Computed values

With DD-r²SCAN, we obtain for a Sn(Hf)-H(i) pair in monoclinic HfO2 (net spin 0 μB at charge +1 and 1 μB at charge 0) (remark: one charge is never the lowest (negative U); such barriers missed their lab check, and real ones can be far lower) a Marcus capture barrier (electron capture at charge +1) of 0.01 eV.
With r²SCAN+rVV10, we obtain for the band of the symmetric C-H stretch of CH3 bonded to O (2 modes per cell) at the reacting site after the step O-Hf(OMe)3* + H2O → O-Hf(OH)(OMe)2* + MeOH (earlier: Hf(OMe)4 monomer binds at O-H and loses OMe as MeOH) on OH-terminated α-cristobalite SiO2(101) with 4.9 single Si-OH groups per nm² (1.6 nm² cell) (remark: such values missed their lab check in r2SCAN+rVV10; the product may have lower forms) a harmonic wavenumber (intensity-weighted mean) of 2984 cm-1, an anharmonic wavenumber (Morse estimate) of 2852 cm-1 and a harmonic wavenumber with D in place of H of 2136 cm-1.
With HSE06, we obtain for an O vacancy near the interface of HfO2/SiO2 on Si(001) (model 2) (1.6 Å into the amorphous SiO2 from interface 3, the second interface of SiO2 with HfO2, at a site bonded to 1 Hf + 2 Si) (remark: one site in one model; one charge is only metastable; the defect moves or rebonds away from this site; not converged with the cell's size; this method missed its lab check; includes rebonding) a mass-weighted displacement ΔQ between the charge states (+2/0) of 22.2 amu^½ Å.
With HSE06, we obtain for the •Si≡Si3 defect near the Al2O3/Si(001) interface (0.5 Å into the Si from interface 2, the lower (001) face of Si against Al2O3, total charge +1, reaction: Si-H → bare Si + H in a nearby bond) (remark: one path at one site in one model; this method missed its lab check) a reverse barrier of 0.70 eV.
With PBEsol on r²SCAN geometries, we obtain for K on Hf's site in HfN in Fm-3m (remark: not checked against measurements) a solution energy (against bulk K and bulk Hf) of 4.21 eV.
With transition-state theory on RPBE, we obtain for a Mn monomer at a close-packed step on Ni(100) (remark: the same calculation in r2SCAN+rVV10 missed its lab check on barriers) a rate per path of hopping on the terrace (25 °C) of 29000 s⁻¹, a rate per path of hopping on the terrace (100 °C) of 1.2e+06 s⁻¹, a rate per path of hopping on the terrace (250 °C) of 8.3e+07 s⁻¹ and a rate per path of hopping on the terrace (400 °C) of 8.7e+08 s⁻¹.
With r²SCAN molecular dynamics, we obtain for a recoiling B atom in BN in F-43m (bonded to 4 N, 184-atom cell at 0 K, kicked along [-1 -0.72 0.65], 11° from pointing at a bonded neighbour, on a line that passes 0.3 Å from the N atom 1.5 Å ahead, one trajectory after a recoil of 35.7 eV) a distance of the struck atom from its site (at 2.23 fs) of 0.54 Å, a distance of the struck atom from its site (at 3.15 fs) of 0.72 Å, a distance of the struck atom from its site (at 4.73 fs) of 0.87 Å, a distance of the struck atom from its site (at 6.76 fs) of 0.90 Å, a distance of the struck atom from its site (at 10.13 fs) of 0.93 Å and a distance of the struck atom from its site (at 15.3 fs) of 0.98 Å.
With LC-ωPBE-D3(BJ)/SMD//B3LYP-D4, we obtain for the aqueous oxidation of the Si-Si bond of SiH2(OH)-SiH3 (a cluster model of silicon) by ClO⁻ (3 further explicit waters, etchant at 1 mol/L, one-step oxidation) (remark: this method missed its lab check) a Gibbs energy of the reactant complex relative to the separated reactants (25 °C) of 20.9 kJ/mol, a Gibbs energy of the transition state relative to the separated reactants (2 Si-O bonds form, Si-Si breaks and O-Cl breaks, 25 °C) of 44.1 kJ/mol and a Gibbs energy of the product complex relative to the separated reactants (25 °C) of -483.4 kJ/mol.
With DD-r²SCAN, we obtain for Co on Mg's site in MgO in Fm-3m (net spin 3 μB at charge 0 and 2 μB at charge -1) a transition level above valence band (0/-1) of 6.50 eV and a transition level below conduction band (0/-1) of 2.12 eV.
With transition-state theory with Eckart tunneling on r²SCAN-D4//ωB97X-D3(BJ), we obtain for the gas-phase abstraction MoCp2Cl2 + CH3 → MoCp2Cl + CH3Cl (remark: not checked against measurements) a log10 of the rate constant in cm³ molecule⁻¹ s⁻¹ (100 °C, high-pressure limit) of -17.3, a log10 of the rate constant in cm³ molecule⁻¹ s⁻¹ (200 °C, high-pressure limit) of -16.5, a log10 of the rate constant in cm³ molecule⁻¹ s⁻¹ (300 °C, high-pressure limit) of -15.9 and a log10 of the rate constant in cm³ molecule⁻¹ s⁻¹ (400 °C, high-pressure limit) of -15.6.
With r2SCAN, we obtain for argon trapped by the nitrogen vacancy in ZrN in Fm-3m (Ar next to 6 Zr and 12 N) (remark: rough, from a coarse k-mesh) a relaxation volume of 13.9 Å³.
With ωB97M-V//ωB97X-D3(BJ), we obtain for the gas-phase reaction MoO2(acac)2 + C6H5OH → MoO(OC6H5)(acac)2(OH) (second reactant: a molecular model of a phenolic hydroxyl; surface modeled: an oxidised carbon mask, or a resist; acac: acetylacetonate) (remark: not checked against measurements) an activation enthalpy at 298 K (from separated reactants, singlet path) of 88.0 kJ/mol.
With r2SCAN, we obtain for vanadium (V, which isn't a vacancy) on Ga's site in zinc-blende GaSb in F-43m (net spin 2 μB at charge 0 and 3 μB at charge -1) (remark: one charge would lose its carrier to a band; such barriers missed their lab check, and real ones can be far lower) a classical capture barrier from the configuration-coordinate curves (electron capture at charge 0) of 0.09 eV, a Marcus capture barrier (electron capture at charge 0) of 0.09 eV and a Marcus capture barrier (hole capture at charge -1) of 0.34 eV.
With HSE06 ΔSCF, we obtain for an O atom (bonded to 3 Al at 1.81 to 1.88 Å; 1.8 Å from the defect's centre; 3.6 Å into the amorphous Al2O3 from the interface) at an O vacancy (charge +2; 5.2 Å into the amorphous Al2O3 from the interface) in a stack of amorphous Al2O3 on amorphous SiO2 (remark: atoms' shifts narrowly missed their lab check; one small model of the interface; includes a wider rearrangement of the stack) a core-level O 1s binding-energy shift (relative to the mean line inside the amorphous Al2O3 without the defect) of 1.52 eV.
With r²SCAN+rVV10, we obtain for a substrate-free Hf0.5Zr0.5O2 film 6 cation layers thick, cut parallel to the (-111) plane of the monoclinic P21/c crystal (Hf and Zr in alternate planes, bare, doped with 1 Zn for Hf and 1 O vacancy per 44 Å² cell, dopants in the second cation layer) (remark: not checked against measurements; the k-mesh can miss a band edge) an ionisation energy (face near the dopants) of 6.74 eV, an ionisation energy (far face) of 6.82 eV, an electron affinity (face near the dopants) of 2.72 eV, an electron affinity (far face) of 2.79 eV and a calculated band gap (counting any surface states) of 4.02 eV.
Calculations on an interstitial O defect in the near-interface region of a SiO2/4H-SiC(11-20) stack (1.7 Å into the 4H-SiC from interface 2, bonded to 3 Si at charge +2, bonded to 1 C + 1 Si at charge -2) with HSE06 (remark: one site in one model; includes a wider rearrangement of the stack; this method missed its lab check) yield a transition level above valence band of 4H-SiC (0/-2) of 3.07 eV, a transition level below conduction band of 4H-SiC (0/-2) of 0.07 eV, a transition level above valence band of amorphous SiO2 (0/-2) of 5.18 eV and a transition level below conduction band of amorphous SiO2 (0/-2) of 2.29 eV.
With HSE06, we obtain for a regular As-As bond with added NH near the interface of Al2O3 on As-terminated GaAs(001) (1.0 Å into the GaAs from interface 1, the upper As-terminated (001) face of GaAs against Al2O3) (remark: one site in one model; a lower structure may be missing; the passivant doesn't stay bonded at the defect; includes a wider rearrangement of the stack; not checked against measurements) a passivation reaction energy (negative if exothermic) exchanging atoms with N2 molecules and H2 molecules (Fermi level at mid-gap of GaAs) of -1.01 eV and a passivation reaction energy (negative if exothermic) from NH3, releasing H2 (Fermi level at mid-gap of GaAs) of 0.11 eV.
Calculations on the metal atom (of those within 4 Å) whose 1s level changes most at interstitial H (charge +1) in a-In-Zn-O (cation ratio In:Zn = 1:3) with r²SCAN ΔSCF (remark: not checked against measurements; a learned potential made the glass; some sites include a lasting rearrangement of the glass) yield a scatter (1σ) of the core-level In 3d binding-energy shift (over 6 sites where that is In) of 0.24 eV and a scatter (1σ) of the core-level Zn 2p binding-energy shift (over 25 sites where that is Zn) of 0.30 eV.
With RPBE on rescaled r²SCAN geometries, we obtain for a free-standing 1.24 nm thick (10-10) film of Ta2N in P-3m1 (14 atomic layers, both faces Ta-terminated and cut 0.89 Å above the next Ta layer) (remark: functionals differ widely on its moments) a largest atomic magnetic moment of 0.00 μB.
Calculations on a single Pt adatom at a type-A step edge (square microfacet) of Zr(0001) with transition-state theory on r²SCAN+rVV10 with PBEsol's prefactor (remark: this method missed its lab check on barriers; the slab's magnetism may be an artefact) yield a rate per path of descending the step by a hop (25 °C) of 1e-10 s⁻¹, a rate per path of descending the step by a hop (100 °C) of 3e-06 s⁻¹, a rate per path of descending the step by a hop (250 °C) of 0.39 s⁻¹ and a rate per path of descending the step by a hop (400 °C) of 270 s⁻¹.
With ωB97X-D3(BJ), we obtain for the transition state of the gas-phase ligand exchange Ir(CH3)F5 + Al(CH3)3 → Ir(CH3)2F4 + Al(CH3)2F (quartet path, step 2 of 2) a magnitude of the imaginary frequency of 97 cm-1, a F-Al distance (additional bond between the two reactants) of 1.90 Å, a F-Al Mayer bond order (additional bond between the two reactants) of 0.45, a total Hirshfeld charge on the first reactant's atoms of -0.12 e and a net spin population on the first reactant's atoms of 2.14.
Calculations on ClO⁻-mediated Si–H bond oxidation of the Si model cluster Si(SiH3)F2–H in water (3 further explicit waters, etchant at 1 mol/L, multistep oxidation) with LC-ωPBE-D3(BJ)/SMD//B3LYP-D4 (remark: this method missed its lab check; the change with temperature is unreliable; only the oxidant's O transfer was searched, and its Cl transfer may be much faster) yield a log10 of the Eyring rate per bond in s⁻¹ (80 °C, 1 mol/L of etchant) of 1.9.
With TASK, we obtain for interstitial Cl near the a-HfO2/a-InGaZn4O7 interface (3.2 Å into the amorphous InGaZn4O7 from interface 2, bonded to 3 Hf + 1 In + 1 Zn at charge +3, bonded to 2 Zn at charge -1) (remark: one site in one model; not converged with the cell's size; the same calculation in HSE06 missed its lab check) an effective correlation energy U (charge 0) of -0.17 eV.
Calculations on a C atom (bonded to 2 C and O) of intact adsorbed phenol on bare (110) face of NiAl (coverage 1.08 per nm²) with RPBE ΔSCF on r²SCAN+rVV10 geometries (remark: its lab check passed, but had no case like this) yield a core-level C 1s binding energy (from the Fermi level, calibrated to one measured line) of 286.24 eV.